Simulation summary

| Compound | Space group | Case | measured | Functional | Remark | Result |
|---|---|---|---|---|---|---|
| BaCuNiAs2 | I-4m2 | - | - | GGA-PBEsol | - | DOS within ~0.2 eV of EF 0.590 states/eV per atom |
| CaMgNb2P4 | P4/mmm | on the lattice of CaMgTi2P4 | - | WC | doubtful | DOS within ~0.2 eV of EF 0.356 states/eV per atom |
| Pd4ZnPb | P-6m2, no. 187 | in the unit cell of Ni4ZnPb | - | optB88-vdW | - | DOS within ~0.2 eV of EF 0.320 states/eV per atom |
| purple plague (Al2Au) | Fm-3m, no. 225 | - | - | LDA | - | DOS within ~0.2 eV of EF 0.299 states/eV per atom; average vF 11.04 10⁵ m/s |
| Mn | Fm-3m, no. 225 | - | Mn (I-43m): Young's modulus 201.6 GPa (298 K); Mn (α, complex cubic, I-43m): shear modulus 77.6 GPa | GGA-PBE | doubtful | DOS within ~0.2 eV of EF 1.492 states/eV per atom; average vF 3.981 10⁵ m/s; Hill shear modulus 135.2 GPa; E_VRH 350.1 GPa; C11 404.0 GPa; C12 224.1 GPa |
| CuInSn2 | P-6m2 | - | - | LDA | doubtful | DOS within ~0.2 eV of EF 0.400 states/eV per atom |
| ScSbSe2Te | R3m, no. 160 | (0001) biaxial strain, ε = -0.8% | - | PBE+D3(BJ) | doubtful | DOS within ~0.2 eV of EF 0.123 states/eV per atom |
| Co3Ni3Cu2 | Pmm2, no. 25 | - | - | GGA-PBEsol | - | DOS within ~0.2 eV of EF 1.089 states/eV per atom; spin polarization near EF -68.01 %; highest spin moment of any atom 1.644 Bohr magnetons |
| GaAl3As4 | Pmm2 | - | - | GGA-PBEsol | - | DOS within ~0.2 eV of EF 0.420 states/eV per atom |
| HfZrTiN3 | P3m1, no. 156 | (0001) biaxial strain, ε = +1.5% | - | revPBE | doubtful: the k-mesh, or the interpolation on it, may be too coarse | DOS within ~0.2 eV of EF 0.350 states/eV per atom |
| TiPtSi2 | Pmn21, no. 31 | +1.5% biaxial strain parallel to (001), zero out-of-plane strain | - | GGA-PBE | - | DOS within ~0.2 eV of EF 0.451 states/eV per atom; strain energy 6.755 meV per atom; average in-plane normal stress (+ tensile, − compressive) 4.899 GPa |
| Y2Re4SiGeC2 | Amm2, no. 38 | (001) biaxial strain, ε = -1.2% | - | GGA-PBEsol | doubtful: the average over energy may be far from the value at the Fermi level itself, and can even change the other way | DOS within ~0.2 eV of EF 0.498 states/eV per atom |
| RuCo2Si6 | Immm, no. 71 | - | - | RPBE | - | DOS within ~0.2 eV of EF 0.438 states/eV per atom |
| Pd2Ni2SiGe3 | Pm, no. 6 | (001) biaxial strain, ε = -2% | - | GGA-PBEsol | - | DOS within ~0.2 eV of EF 0.333 states/eV per atom; strain energy 7.801 meV per atom; average in-plane normal stress (+ tensile, − compressive) -4.396 GPa |
| BiSbO4 | P-4m2, no. 115 | at 5 GPa | - | optB88-vdW | - | DOS within ~0.2 eV of EF 0.279 states/eV per atom |
| Sn3Bi2 | P-3m1, no. 164 | - | - | RPBE | doubtful | DOS within ~0.2 eV of EF 0.448 states/eV per atom |